When the reaction MoCp(CO)2(NO)* → Mo(CO)2(NO)* + (Cp)* on Mo(111) is calculated with harmonic transition-state theory on optB88-vdW//rev-vdW-DF2 (remark: the same calculation in rev-vdW-DF2 missed its lab check on barriers; an adsorbate's ring lies on the surface, and has nearly left its metal; it probably has a faster way to split), the lg(k_fwd/s⁻¹) at 200 °C is 6.8, the lg(k_fwd/s⁻¹) at 300 °C is 8.0 and the lg(k_fwd/s⁻¹) at 400 °C is 8.9.

We ran r2SCAN+rVV10//rev-vdW-DF2 on the reaction Cu(Cp)* → Cu(cyclo[CCHCHCHCH])* + H* on Cu(111) (remark: the same calculation in rev-vdW-DF2 missed its lab check) and found that its forward barrier Ea,fwd, referenced to the adsorbed reactant is 1.51 eV.

We ran PBEsol on HSE06 geometries on the F–B complex (F(O)–B(Mg)) in rock salt magnesium monoxide (charge -1, spin 1/2, about Cs symmetry, nucleus: Mg with 5 O at 2.02 to 2.42 Å and 1 B at 2.25 Å, 2.25 Å from the atom with the most spin) and found that its e²qQ/h for ²⁵Mg is -10.4 MHz and its N↑ − N↓ in the atom's Voronoi cell is 0.080 electrons.

When a Zn atom (bonded to 4 O; 2.60 Å from the defect) at interstitial H (charge -1; as a hydroxyl; nearest metals Ga at 2.3 Å, Zn at 2.4 Å, Zn at 2.6 Å, Zn at 2.7 Å and Zn at 3.0 Å) in a-Ga-Zn-O (cation ratio Ga:Zn = 1:2) is calculated with HSE06 on r2SCAN geometries (remark: such values missed their lab check; a learned potential made the glass; metals trap two of the electrons, and in HSE06 such forms are almost never as stable as charge +1; includes a lasting rearrangement of the glass), the ⁶⁷Zn quadrupolar coupling constant C_Q is -28.2 MHz.

We ran r2SCAN meta-GGA on the Si–N complex (Si(Hf)–N(O)) in hafnium dioxide (space group No. 29) (net charge +1, oxygen site of coordination number 3, defect symmetry C1) and found that its ⟨d(Si–O)⟩ over 3 O neighbors of the defect Si is 1.679 angstrom, its nitrogen–oxygen bond distance in the defect center is 1.546 angstrom and its net μ_spin is 0 μB.

When the reaction C2H2(g) → C2H2* (addition to dangling bonds; one C atom bonds to each site) at the two atoms of one dimer (bare Si and bare Si) on otherwise Cl-covered Si(001)-2×1 (2.36 nm² cell) is calculated with HSE06-D3(BJ)//r2SCAN+rVV10 (remark: its k-points omit Γ, so the gap may be too wide), the calculated HOMO–LUMO gap of the thin slab before reaction (including surface states) is 1.56 eV, the ε_HOMO of the starting slab relative to the vacuum level is -6.32 eV, the vacuum-aligned lowest empty level of the slab before the surface reaction is -4.76 eV, the calculated gap between the highest occupied and lowest unoccupied levels of the thin slab at the transition state (surface states included) is 1.83 eV and the calculated electronic gap of the thin slab model with its surface states after reaction and before any product desorbs is 2.30 eV.

When the first transition state in the aqueous cleavage of the Ti-N bond of TiF3-NHTi(OH)3 (a cluster model of the oxidised surface of a nitride of Ti) by F⁻ (3 further explicit waters, etchant at 1 mol/L, a path on which the metal first binds the new group; at this point: Ti-F forms) is calculated with B3LYP-D4/C-PCM, the r(Ti–N_leaving) is 2.182 angstrom, the abs(ν_imag) is 101 1/cm, the interatomic distance r(Ti-F) for the developing bond is 2.907 angstrom and the forming bond–leaving group bond angle is 93 deg.

When a single B adatom on bare cubic TaN(100), distorted is calculated with rev-vdW-DF2 (remark: not checked against measurements; a lower site may have been missed; the adatom is metastable, as it's lower once it enters or rearranges the surface; a soft, vacancy-free slab, unlike the real crystal), the Ead, free-atom reference (negative for exothermic adsorption) is -5.614 eV.

We ran rev-vdW-DF2 on RuO4 adsorbed on Ru/Si-terminated CsCl-type RuSi(110) precovered with 4.1 N(CH3)2 per nm² (cell cross-section 0.97 nm^2) (remark: this method missed its lab check on clean surfaces; the surface itself rearranges; the layer rearranges into a higher form than its reference, and a lower one may exist; an adsorbed state may be short-lived) and found that its energy of adsorption (negative = exothermic) is -4.06 eV and its E_ads − E_ads(clean surface), positive if weaker is 0.68 eV.

We ran ωB97X-D3(BJ) on gaseous CrO(NH2)(OH)Cl2 (remark: spin-contaminated; hybrids probably favor this open-shell state too much) and found that its μ is 4.38 D.

When As substituting for Al at the core of the As-core 30° Shockley partial of aluminium arsenide (space group No. 216) (Burgers vector 1/6⟨112⟩, line along ⟨110⟩, glide plane (111), core structure: glide set, with its core atoms paired along the line, one defect per 16.1 Å of line) is calculated with r2SCAN meta-GGA (remark: not checked against measurements), the charge transition level ε(0/-2) at the dislocation core, relative to the bulk VBM is 1.02 eV, the charge transition level ε(+2/+1) in the bulk, relative to the VBM is 0.39 eV and the charge transition level ε(+1/0) in the bulk, relative to the VBM is 0.87 eV.

When the recoil ejection of S from the surface of GaAs(100)-(2×2), ending in As-S pairs (outward normal kick of 7.263 eV, S site with 2 S-Ga and 1 S-As bonds to the surface, 0.35 Å down from the uppermost atom, 1.28 nm² surface cell at 0 K, one trajectory) is calculated with r2SCAN molecular dynamics, the sulfur height increase Δh at 93.7 fs is 3.55 angstrom, the sulfur height increase Δh at 117.76 fs is 4.04 angstrom and the sulfur height increase Δh at 142.9 fs is 4.50 angstrom.